{"formula": "the gas-phase dissociation AlF(NH2)2⁻ → Al(NH2)2 + F⁻", "xc": "ωB97M-V//ωB97X-D3(BJ)", "remark": "not checked against measurements; the ion is at best metastable", "dissociation energy at 0 K [eV]": 3.34}
{"formula": "a-SiO2 with an OH site density of 4.1 sites/nm²", "case": "reaction O-H* + HfCp2Cl2 → O-Hf(C5H5)Cl2* + CpH (HfCp2Cl2 = dichlorobis(cyclopentadienyl)hafnium), surface cell area 1.45 nm²", "xc": "ωB97M-V//r²SCAN+rVV10", "remark": "r2SCAN+rVV10 missed its lab check on barriers; a higher saddle may lie on the way; one patch of a glass that a learned potential made; the adsorbed and transition states count from slightly different forms of the surface; the slab has a lower form", "activation barrier (from the adsorbed state) [eV]": 1.58}
{"formula": "diamond cubic Si", "sg": "Fd-3m", "case": "interstitial Ta, charge +2, spin 3/2, about Td symmetry, nucleus: Si with 4 Si at 2.34 to 2.36 Å, 4.83 Å from the atom with the most spin, mean of 4 alike", "xc": "HSE06", "remark": "sensitive to the k-mesh", "net spin on the atom (in its Voronoi cell) [electrons]": 0.029, "net s spin on the atom (in its PAW sphere) [electrons]": 0.003, "net p spin on the atom (in its PAW sphere) [electrons]": 0.009, "net d spin on the atom (in its PAW sphere) [electrons]": 0.002}
{"formula": "(0001) face of wurtzite-structure ZnO after hydroxylation, carrying 5.6 OH bridges per nm²", "case": "surface O atom (bonded to H and Zn, and to Zn of the adsorbate; 0.6 Å above the adsorbate-free surface's top heavy atom) beside the adsorbed product of the step O-H* + ZnEt2 → O-ZnEt* + C2H6, adsorbate coverage of 0.92 per nm²", "xc": "r²SCAN ΔSCF on r²SCAN+rVV10 geometries", "remark": "its lab check passed, but had no case like this; the slab has an unscreened polarization field; the product may have lower forms", "final-state (screening) part of the O 1s shift (relative to the substrate's own line) [eV]": 1.15}
{"formula": "clean W(110)", "case": "reaction HfCp(NMe2)3 → Hf(C5H5)(NMe2)2* + NMe2* (HfCp(NMe2)3 = (cyclopentadienyl)tris(dimethylamido)hafnium) at a full inhibitor layer of benzenethiol (bound by PhSH → C6H5* + S* + ½ H2; 2.0 per nm²), surface cell area 1.48 nm²", "xc": "optB88-vdW//r²SCAN+rVV10", "remark": "not checked against measurements; the inhibitors move aside, over an unknown barrier", "transition-state energy (relative to the separated reactants) [eV]": 1.40, "activation barrier (from the adsorbed state) [eV]": 2.56, "shift of the transition-state energy by the inhibitor (inhibited less uninhibited surface, each at its best site) [eV]": 3.63, "reaction energy (from the separated reactants to the adsorbed products) [eV]": 0.66}
{"formula": "amorphous indium-zinc oxide (1:3 In:Zn)", "case": "O atom (bonded to 4 Zn; 2.65 Å from the defect) at interstitial H (charge -1; as a hydroxyl; nearest metals Zn at 2.2 Å, In at 2.4 Å, Zn at 2.5 Å, In at 2.6 Å and Zn at 2.6 Å)", "xc": "HSE06 on r²SCAN geometries", "remark": "such values missed their lab check; a learned potential made the glass; it may ionize in a larger cell; metals trap two of the electrons, and in HSE06 such forms are almost never as stable as charge +1; includes a lasting rearrangement of the glass", "quadrupole coupling C_Q of ¹⁷O [MHz]": 1.22}
{"formula": "amorphous In-Ga-Zn oxide (In:Ga:Zn = 5:1:6)", "case": "In atom (bonded to 5 O; to 6 O without the defect; 3.25 Å from the defect) at interstitial H (charge -1; as H on metal; nearest metals In at 1.9 Å, In at 1.9 Å, In at 2.8 Å, Zn at 3.0 Å and Zn at 3.2 Å)", "xc": "r2SCAN", "remark": "such values missed their lab check, which had only other elements; a learned potential made the glass; usually not the lowest form at this charge", "quadrupole coupling C_Q of ¹¹⁵In [MHz]": -340, "field-gradient asymmetry η": 0.85}
{"formula": "S substitutionals on Si sites at the (113) TB in C54 TiSi2", "case": "2.79 at./nm² of solute, a < b < c", "xc": "r²SCAN + Landauer transport", "remark": "this method missed its lab check on pure metals' clean boundaries; the solute changed the boundary's structure; may not be converged", "specific resistance added to the clean boundary's [fΩ m²]": 0.47, "specific resistance [fΩ m²]": 2.14, "mean electron reflection probability [%]": 56.2, "Landauer conductance per area [×10¹⁵ S/m²]": 0.2626}
{"formula": "low-density amorphous InGaZnO4 (5.53 g/cm³)", "case": "O atom (bonded to 1 Ga and 3 Zn; 3.87 Å from the defect) at an O vacancy (charge +2; the missing O was bonded to 2 Ga and 2 Zn; nearest metals Zn at 2.1 Å, Ga at 2.3 Å, Ga at 2.4 Å, Zn at 2.4 Å and Ga at 2.9 Å)", "xc": "r2SCAN", "remark": "not checked against measurements; a learned potential made the glass; without the cell's charged background, about 0.2 eV higher per unit of positive charge; with the core hole its sign may differ", "initial-state O 1s binding-energy shift (relative to its element's mean in the defect-free film) [eV]": 0.47, "initial-state O 1s binding-energy shift (relative to the same atom without the defect) [eV]": 0.00}
{"formula": "aqueous cleavage of the Sb-O bond of Sb(OH)2-OSb(OH)2 (a cluster model of the native oxide of a III-V compound of Sb) by H2O2 (keeping its O-O bond)", "case": "3 additional explicit H₂O, etchant at 1 mol L⁻¹, associative reaction path", "xc": "r²SCAN-D4/SMD//B3LYP-D4", "remark": "this method missed its lab check; no saddle was found, so a constrained structure stands in for it", "Gibbs energy of the second transition state relative to the separated reactants (Sb-O breaks, 25 °C) [kJ/mol]": 21.5}
{"formula": "MoO2Br2 on the (110) surface of molybdenum", "xc": "rev-vdW-DF2", "zero-point energy change on adsorption [eV]": -0.01, "net Bader charge on the adsorbate [e]": -2.31, "work function change on adsorption (one adsorbate per 1.12 nm²) [eV]": -0.33, "highest harmonic wavenumber of the adsorbate [cm-1]": 513}
{"formula": "one Zr atom on free-standing graphene with a six-atom hole (one ring)", "case": "where it lands, in a periodic sheet of 66 atoms", "xc": "r²SCAN+rVV10", "work function (on the atom's side) [eV]": 4.45}
{"formula": "amorphous indium-zinc oxide (1:1 In:Zn)", "case": "In atom (neighbours O at 2.12, 2.13, 2.15, 2.20 and 2.23 Å; nearest metal Zn at 3.11 Å; 3.04 Å from the defect) at interstitial H (charge +1; as a hydroxyl; nearest metals In at 2.6 Å, Zn at 2.6 Å, In at 2.7 Å, In at 2.9 Å and In at 3.0 Å)", "xc": "r2SCAN", "remark": "not checked against measurements; a learned potential made the glass; includes a lasting rearrangement of the glass; without the cell's charged background, about 0.2 eV higher per unit of positive charge; with the core hole its sign may differ", "initial-state In 1s binding-energy shift (relative to its element's mean in the defect-free film) [eV]": 0.18, "initial-state In 1s binding-energy shift (relative to the same atom without the defect) [eV]": 0.32}
{"formula": "reaction Rh(PF3)* → Rh* + PF3* on Rh(111) precovered with 3.0 PF3 per nm²", "case": "supercell area of 1.01 nm²", "xc": "harmonic transition-state theory on r²SCAN+rVV10//rev-vdW-DF2", "remark": "the same calculation in rev-vdW-DF2 missed its lab check on clean surfaces' barriers; the layer rearranges into a higher form than its reference, and a lower one may exist; no saddle, and the path may rise further; the slab's lower magnetic state isn't used", "log10 of the forward rate constant in s⁻¹ (200 °C)": 9.2, "log10 of the forward rate constant in s⁻¹ (300 °C)": 9.7, "log10 of the forward rate constant in s⁻¹ (400 °C)": 10.0, "log10 of the backward rate constant in s⁻¹ (300 °C, per site at unit coverages)": 8.5}
{"formula": "a-TiO2 with an OH site density of 4.1 sites/nm²", "case": "reaction [C2H5O]* + Ru(tmm)(CO)3 → [C2H5O]Ru(tmm)(CO)2* + CO (Ru(tmm)(CO)3 = tricarbonyl(trimethylenemethane)ruthenium) at a full inhibitor layer of ethanol (bound by EtOH + OH* → C2H5O* + H2O; 4.1 per nm²), at a gas pressure of 10 Pa, in a 1.46 nm² simulation cell", "xc": "transition-state theory on r²SCAN+rVV10", "remark": "not checked against measurements; an unconfirmed saddle; one patch of a glass that a learned potential made; the separated products may be too high; with estimated vibrations", "log10 of the net rate per site in s⁻¹, ignoring competing reactions (150 °C)": -13.7, "log10 of the net rate per site in s⁻¹, ignoring competing reactions (250 °C)": -11.2, "log10 of the net rate per site in s⁻¹, ignoring competing reactions (350 °C)": -9.6}
{"formula": "O interstitial in amorphous In-Ga-Zn-O (In:Ga:Zn = 4:2:3)", "case": "Fermi level at the conduction band edge, relative to ½O2", "xc": "DD-PBE0", "remark": "a learned potential made the glass; not checked against measurements, and a related check on crystals missed", "standard deviation over sites of the formation energy (charge 0) [eV]": 0.18, "standard deviation over sites of the formation energy (charge -2) [eV]": 0.53}
{"formula": "aqueous-phase indium–phosphorus bond oxidation of In(OH)2(H2O)-PH2 (a model cluster for InP) with H2O2 as the oxidizing agent and H3O⁺ present", "case": "1 mol dm⁻³ preassociated etchant, 3 further water molecules treated explicitly, oxidation in more than one elementary step", "xc": "PBE0-D3(BJ)/SMD//B3LYP-D4", "remark": "this method missed its lab check; the change with temperature is unreliable; the metal has fewer neighbors than in many solids, so may react far more easily than its film; the metal may hold too few waters; ωB97M-V's barriers on metals are below measured ones", "log10 of the Eyring rate per bond in s⁻¹ (80 °C, 1 mol/L of preassociated etchant)": -1.3}
{"formula": "initially bare Ge(100), with buckled dimers (p(2×2)), after adsorbing 9.4 O per nm²", "case": "1.28 nm² cell", "xc": "r²SCAN+rVV10", "remark": "a rebuilt layer, which a real surface needn't reach", "mean Bader charge (added O bonded to 2 Ge, with at least one of those over 0.6 Å above it) [e]": -1.27, "mean O-Ge bond length (added O bonded to 2 Ge, with at least one of those over 0.6 Å above it) [Å]": 1.802}
{"formula": "gaseous Ru(CO)", "case": "name: carbonylruthenium", "xc": "B2GP-PLYP-D3(BJ)//ωB97X-D3(BJ)", "remark": "the singlet is spin-contaminated, so the true gap is probably about twice this", "electronic energy of the singlet relative to the triplet [eV]": 0.34}
{"formula": "the aqueous oxidation of the Ge-Ge bond of GeH(OH)2-GeH3 (a cluster model of germanium) by H2O2", "case": "3 further explicit waters, etchant at 1 mol/L, multistep oxidation", "xc": "PBE0-D3(BJ)/SMD//B3LYP-D4", "remark": "this method missed its lab check; a lower path may exist; ωB97M-V's barriers for Ge and SiGe are far above those from measured etch rates", "Gibbs energy barrier at 25 °C (largest rise from the reactants or any minimum reached first) [kJ/mol]": 126.5, "log10 of the Eyring rate per bond in s⁻¹ (25 °C, 1 mol/L of etchant)": -9.4}
{"formula": "gas-phase dissociation Si2H5(NiPr2) → SiH3SiHN(CH(CH3)2)2 + H", "case": "parent molecule: (diisopropylamino)disilane", "xc": "ωB97M-V//ωB97X-D3(BJ)", "remark": "not checked against measurements", "bond dissociation energy at 0 K [eV]": 3.64}
{"formula": "gaseous CoI⁻", "case": "quartet, anion of: cobalt monoiodide", "xc": "PBE0-D3(BJ)//ωB97X-D3(BJ)", "remark": "the doublet is spin-contaminated, so the true gap may differ much; a ground state's spin is unsure", "electronic energy of the doublet relative to the quartet [eV]": 0.33}
{"formula": "reaction Ni(iPr-dad)2(g) + 6 SiH2Cl2(g) → NiSi2(s) + iPr-dad(g) + 4 SiHCl3(g) + CH3CHCH2(g) + CH2CCH2(g) + 2 HCN(g) + 6 H2(g)", "case": "iPr-dad: 1,4-diisopropyl-1,4-diazabutadiene", "xc": "RPBE//rev-vdW-DF2", "remark": "this method missed its lab check, putting depositions too far uphill", "electronic reaction energy [eV]": 3.41, "reaction free energy with each gas at 1 bar (200 °C) [eV]": -2.97, "reaction free energy with each gas at 1 bar (300 °C) [eV]": -4.10, "reaction free energy with each gas at 1 bar (400 °C) [eV]": -5.23}
{"formula": "regular In-O bond near the a-Al2O3/a-InGaZn4O7 interface", "case": "2.0 Å into the amorphous InGaZn4O7 from interface 2, total charge 0, reaction: among the atoms of In-O + HF, a step that breaks In-O, Zn-F, Zn-O, Zn-O, O-H and Al-O and forms In-F, Zn-O, Zn-O, Zn-F, O-Al, Al-O and O-H", "xc": "HISS", "remark": "one path at one site in one model; a more direct path may be much lower; not checked against measurements", "forward barrier [eV]": 0.67, "reverse barrier [eV]": 1.47}
{"formula": "β-Ga2O3", "sg": "C2/m", "case": "vacant Ga site (Vac_{Ga}), charge +1, spin 1, on the Ga site with 4 O at a mean 1.84 Å, about C1 symmetry, nucleus: Ga with 4 O at 1.80 to 1.99 Å, 6.39 Å from the atom with the most spin", "xc": "PBEsol on HSE06 geometries", "remark": "a lower, rearranged state exists; the state is in doubt", "quadrupole coupling eQVzz/h of ⁶⁹Ga [MHz]": 49.5, "net spin on the atom (in its Voronoi cell) [electrons]": 0.000}
{"formula": "hydroxylated monoclinic HfO2(-111), with 2.3 terminal OH and 2.3 bridging OH per nm²", "case": "surface Hf atom (bonded to 6 O and H; 1.7 Å below the adsorbate-free surface's top heavy atom) beside reacted Ta(NMe2)5 (turned into C10H31N5Ta (with H from the slab, on Hf and O)), coverage 0.76 per nm²", "xc": "r²SCAN on r²SCAN+rVV10 geometries", "remark": "other products may be lower; less sure, as electrons probably drifted into a level that the hole pulls down", "Bader charge of Hf (with the core hole, counting its charge) [e]": 2.74}
{"formula": "the reaction NH3* + I* → NH2* + HI* on Al-terminated θ-CuAl2(001)", "xc": "RPBE//rev-vdW-DF2", "remark": "the barrier may be too low, as DFT didn't follow the whole path; a lower minimum lies just before the saddle", "activation barrier from the separately adsorbed reactants [eV]": 1.71}
{"formula": "the reaction CH3CCH2* → CH2CCH2* + H* on Co(0001)", "xc": "harmonic transition-state theory on rev-vdW-DF2", "remark": "this method missed its lab check on barriers; the program warned about an electronic state", "log10 of the backward rate constant in s⁻¹ (300 °C, per site at unit coverages)": 8.9}
{"formula": "reaction Ru(Me-amd)(CO)2* → Ru(Me-amd)(CO)* + CO* on Ru(10-15)", "case": "Me-amd: N,N'-dimethylacetamidinate", "xc": "harmonic transition-state theory on RPBE//rev-vdW-DF2", "log10 of the forward rate constant in s⁻¹ (200 °C)": 13.0, "log10 of the forward rate constant in s⁻¹ (300 °C)": 13.1, "log10 of the forward rate constant in s⁻¹ (400 °C)": 13.1, "log10 of the backward rate constant in s⁻¹ (300 °C, per site at unit coverages)": 11.6}
{"formula": "the gas-phase oxidative addition RhCp(CO) + SiH4 → RhH(SiH3)Cp(CO)", "xc": "ωB97M-V//ωB97X-D3(BJ)", "remark": "this method missed its lab check on transition metals' reaction enthalpies", "reaction enthalpy at 298 K [kJ/mol]": -201.2, "Gibbs energy of reaction at 100 °C and 1 bar [kJ/mol]": -145.2, "Gibbs energy of reaction at 200 °C and 1 bar [kJ/mol]": -130.0, "Gibbs energy of reaction at 300 °C and 1 bar [kJ/mol]": -114.9, "Gibbs energy of reaction at 400 °C and 1 bar [kJ/mol]": -100.0}
{"formula": "cleavage of hydrogen from surface-bound SiH2F, with SiHF and H both staying adsorbed, on tetragonal MoSi2(112) terminated by silicon", "xc": "r²SCAN+rVV10//rev-vdW-DF2", "remark": "not checked against measurements", "reaction energy (each species adsorbed separately) [eV]": -0.44}
{"formula": "gas-phase reaction SiMe3Et → SiHMe3 + C2H4", "xc": "ωB97M(2)//PBE0-D3(BJ)", "remark": "not checked against measurements", "activation enthalpy at 298 K (one step) [kJ/mol]": 384.2}